Calculated properties

Within r2SCAN+rVV10, C₁₅H₁₄Cl₂N₂O₂ (P-1, No. 2) is found to have a mean Bader basin volume (C) of 9.1 Å³, a mean Bader basin volume (H) of 6.4 Å³, a mean Bader basin volume (O) of 15.4 Å³, a mean Bader basin volume (N) of 15.1 Å³ and a mean Bader basin volume (Cl) of 30.3 Å³.
Within r2SCAN meta-GGA, PtCu6Ga2 (C2/c) is found to have a mean Bader basin volume (Pt) of 18.9 Å³, a mean Bader basin volume (Cu) of 11.9 Å³ and a mean Bader basin volume (Ga) of 12.2 Å³.
Within r2SCAN meta-GGA, ScCuAuAl (F-43m) is found to have a mean Bader basin volume (Sc) of 10.3 Å³, a mean Bader basin volume (Cu) of 17.0 Å³, a mean Bader basin volume (Au) of 26.9 Å³ and a mean Bader basin volume (Al) of 10.5 Å³.
Within r2SCAN+U, Sr₂YCu₂MnO₇ (Ima2, No. 46) is found to have a mean Bader basin volume (Sr) of 16.4 Å³, a mean Bader basin volume (Y) of 11.8 Å³, a mean Bader basin volume (Cu) of 9.5 Å³, a mean Bader basin volume (Mn) of 11.1 Å³ and a mean Bader basin volume (O) of 13.5 Å³.
Within r2SCAN meta-GGA, the V-Cr-Mn compound V₃CrMn (Cmcm, No. 63) is found to have a mean Bader basin volume (V) of 11.5 Å³, a mean Bader basin volume (Cr) of 13.4 Å³ and a mean Bader basin volume (Mn) of 14.7 Å³.
Within r2SCAN meta-GGA, the Pr-Co-Al compound PrCoAl₄ (Pmma, No. 51) is found to have a mean Bader basin volume (Pr) of 21.6 Å³, a mean Bader basin volume (Co) of 30.4 Å³ and a mean Bader basin volume (Al) of 13.6 Å³.
Within r2SCAN meta-GGA, PdAu3Ga3 (C2/m) is found to have a mean Bader basin volume (Pd) of 17.0 Å³, a mean Bader basin volume (Au) of 22.3 Å³ and a mean Bader basin volume (Ga) of 14.7 Å³.
La₂Pt₆AlGe (lanthanum platinum aluminum germanide) (C2/m, No. 12) was studied in r2SCAN meta-GGA, where its mean Bader basin volume (La) equals 21.2 Å³, its mean Bader basin volume (Pt) equals 23.6 Å³, its mean Bader basin volume (Al) equals 5.8 Å³ and its mean Bader basin volume (Ge) equals 14.3 Å³.
FeIBr₅ (C2/c, No. 15) was studied in r2SCAN+U+rVV10, where its mean Bader basin volume (Fe) equals 12.7 Å³, its mean Bader basin volume (I) equals 34.5 Å³ and its mean Bader basin volume (Br) equals 38.0 Å³.
Within r2SCAN+U, Bi₂Cu(SeO₃)₄ (P2₁/c, No. 14) is found to have a mean Bader basin volume (Bi) of 17.7 Å³, a mean Bader basin volume (Cu) of 10.5 Å³, a mean Bader basin volume (Se) of 16.7 Å³ and a mean Bader basin volume (O) of 14.7 Å³.
Within r2SCAN meta-GGA, Sr2IrZn7 (P-4m2) is found to have a mean Bader basin volume (Sr) of 18.7 Å³, a mean Bader basin volume (Ir) of 25.9 Å³ and a mean Bader basin volume (Zn) of 18.7 Å³.
CoNiSi (cobalt nickel silicide) (Pnma, No. 62) was studied in r2SCAN meta-GGA, where its mean Bader basin volume (Co) equals 10.5 Å³, its mean Bader basin volume (Ni) equals 11.0 Å³ and its mean Bader basin volume (Si) equals 10.4 Å³.